Computed values

amorphous La2Si2O7, reaction Si-O + HF → Si-F + H-O of one molecule with one Si-O bond, at one 1.61 Å bond picked for a low transition state, with the attacked Si bonded to 4 O, and the leaving O to 1 Si and 2 La at angles of 121° and 125° to the bond / PBE0-D3(BJ) on r2SCAN+rVV10 geometries (remark: barely checked against measurements; a learned potential made the glass; other bonds change too; probably about 0.2 eV too low, to judge by coupled cluster on molecules; the search is unsure in glasses with a metal; the attacked bond doesn't fully break) / ΔE‡ (relative to the separated gas molecule and glass): -0.45 eV
single indium vacancy near the interface of fully strained In0.5Ga0.5As on (001)-oriented InP, 8.1 Å into the In0.5Ga0.5As from interface 1, at a site bonded to 4 As, Fermi level at the VBM of In0.5Ga0.5As, against tetragonal In / HISS (remark: one site in one model; a hybrid's energy for a metal is a doubtful reference; not checked against measurements) / E^f (q = -1): 4.60 eV / E^f (q = -2): 5.14 eV / E^f (q = -3): 5.95 eV
C1 Si1 [F-43m], nitrogen interstitial at the C-core Lomer edge dislocation, Burgers vector 1/2⟨110⟩, line along ⟨110⟩, glide plane (001), core structure: 5/7 ring, one defect per 12.3 Å of line / r²SCAN (remark: the crystal between the cell's cores is strongly sheared) / shortest interatomic distance to N at the core in charge state +1: 1.73 Å / q_Löwdin(N) at the dislocation core, defect charge q = +1: -0.97 e / lowest-energy site to core center distance (q = +1): 4.2 Å / percentage excess in Voronoi volume, in the pristine core, at its preferred site in charge state +1: 3.3 %
α-Al2O3 (0001) (hydroxylated, bridging OH: 15.3 nm⁻²), Ga atom (bonded to 3 N, and to O of the surface) of intact adsorbed Ga(NMe2)3, 0.73 nm⁻² coverage / r2SCAN on r2SCAN+rVV10 geometries / ground-state QTAIM charge of Ga: 1.71 e / Bader charge on Ga in the core-hole state, including the charge of the hole: 2.04 e / Bader electrons gained by the adsorbate upon core-hole creation (overestimates the charge transfer): 0.18
Ga1 N1, iron–vacancy complex (Fe_Ga–V_Ga), total spin moment of 5 μB in the -1 charge state and 6 μB in the -2 charge state / HSE (remark: may be a broken-symmetry spin state; the spin is unsure; such barriers missed their lab check, and real ones can be far lower) / Marcus-theory energy barrier to hole capture, initial charge -2: 0.97 eV
a-InGaZnO (In:Ga:Zn = 4:2:3), Ga atom (bonded to 5 O; 3.71 Å from the defect) at an O vacancy holding one H (charge -1; as H on metal; the missing O was bonded to 2 In and 2 Zn; nearest metals In at 1.7 Å, In at 2.1 Å, Zn at 2.3 Å, Zn at 2.3 Å and In at 3.2 Å) / HSE06 on r2SCAN geometries (remark: such values missed their lab check; a learned potential made the glass; metals trap two of the electrons, and in HSE06 such forms are almost never as stable as charge +1) / ⁷¹Ga NMR quadrupolar coupling parameter C_Q: 17.1 MHz
otherwise H-covered Ge0.875Sn0.125(001)-2×1, strained to the lattice of Ge (−1.9%), reaction Si2H6(g) → SiH3* + SiH3* (dissociative adsorption) at the two atoms of one dimer (bare Ge and bare Ge), 2.56 nm² cell / transition-state theory on RPBE//r2SCAN+rVV10 (remark: r2SCAN+rVV10 missed its lab check on barriers; one random arrangement of the alloy) / log10 of the reaction rate per free site in s⁻¹ from the gas at 1 Torr and 300 °C: -7.1 / log10 of the reaction rate per free site in s⁻¹ from the gas at 1 Torr and 400 °C: -5.8 / log10 of the reaction rate per free site in s⁻¹ from the gas at 1 Torr and 500 °C: -4.9
gas-phase oxidative addition of HF to RhH(CO)3 to form RhH2F(CO)3 / CCSD(T)//ωB97X-D3(BJ) (remark: the same calculation in ωB97M-V missed its lab check on transition metals' reaction enthalpies) / ΔHr(T = 298 K): 55.5 kJ mol⁻¹
reactant complex (RC) of the oxidative addition Ru(CO)4(g) + PH3(g) → RuH(PH2)(CO)4(g), singlet state / ωB97X-D3(BJ) / scissile P–H bond distance: 1.41 Å / Mayer bond index of the P-H bond that the reaction cleaves: 0.95 / distance between the Ru and P atoms that become bonded in the reaction: 2.31 Å / Mayer bond order (MBO) of the Ru–P bond created during the reaction: 0.93 / distance between the Ru and H atoms that become bonded in the reaction: 3.23 Å / Mayer bond order (MBO) of the Ru–H bond created during the reaction: 0.00
YAG (Y3Al5O12), interstitial iron (Fe_i) / DD-RSH-CAM (remark: a lower state may be missing; less sure for a partly filled d or f shell; the carriers may be the host's own; a charge may not be stable; the host's gap may be too wide; this method missed its lab check) / (3+/4+) thermodynamic transition level above the valence band edge: 0.85 eV / (3+/4+) thermodynamic transition level below the conduction band edge: 7.23 eV
homogeneous gas reaction in which IrCl(CO)3 and Al(C2H5)3 swap ligands to yield Ir(C2H5)(CO)3 and Al(C2H5)2Cl / PBE0-D3(BJ)//ωB97X-D3(BJ) (remark: not checked against measurements) / enthalpy of the singlet transition state relative to the separated reactants at 298 K: -50.5 kJ mol⁻¹
amorphous ternary oxide containing indium and zinc in a mole ratio of 1 to 5, O atom (bonded to 1 In and 3 Zn; 3.86 Å from the defect) at an O vacancy holding one H (charge -1; as H on metal; the missing O was bonded to 1 In and 3 Zn; nearest metals Zn at 1.7 Å, Zn at 1.9 Å, In at 2.1 Å, Zn at 2.6 Å and Zn at 2.9 Å) / r²SCAN (remark: such values missed their lab check; a learned potential made the glass; it may ionize in a larger cell; metals trap two of the electrons, and in HSE06 such forms are almost never as stable as charge +1) / ¹⁷O quadrupolar coupling constant C_Q: -2.73 MHz / quadrupole asymmetry parameter η: 0.19
solid C9H27B3N6 (SMILES CN(C)B1N(C)B(N(C)C)N(C)B(N(C)C)N1C), P-1 molecular crystal with 2 formula units in the primitive unit cell / PBE0-D4//rev-vdW-DF2 (remark: the same calculation in rev-vdW-DF2 missed its lab check on differences between like compounds) / sublimation enthalpy ΔH_sub at 298 K: 91.9 kJ mol⁻¹
bare molybdenum (110) substrate, band of the antisymmetric C-H stretch of CH3 bonded to N (2 modes per cell) at the reacting site before the step NMe2* → MeN=CH2* + H* (earlier: NMe2 is adsorbed alone), supercell cross-section 1.1 nm² / r2SCAN+rVV10 (remark: not checked against measurements) / IR band intensity per simulation cell (electric field along the surface normal): 2.0 km/mol
a-InGaZnO (In:Ga:Zn = 2:1:3), O atom (neighbours Zn at 1.95 Å (which has 4 O), Zn at 1.98 Å (4 O), Zn at 1.98 Å (4 O), Zn at 2.04 Å (4 O)), quenched sample no. 4, free of defects, convolved with a 1 eV broadening function, energies calibrated on the observed peak of ZnO / LAK with a full core hole on r2SCAN geometries (remark: not checked against measurements; a learned potential made the glass) / absolute height of the 1st of 2 peaks in the oxygen K-edge absorption spectrum: 1.09 Mb / O K-edge XAS intensity at the top of peak 2 of 2 (as a cross section): 0.40 Mb
Si2 Ti1 [Cmcm], C49, axes ordered a < c < b, [010] uniaxial tension, transverse and shear stresses relaxed / r²SCAN / ΔV/V0 at 15% tensile strain: 10.4 % / ΔV/V0 at 17.5% tensile strain: 12.1 % / ΔV/V0 at 20% tensile strain: 13.7 % / ΔV/V0 at 22.5% tensile strain: 15.3 % / ΔV/V0 at 23.8% tensile strain: 16.0 % / ΔV/V0 at 25% tensile strain: 16.7 %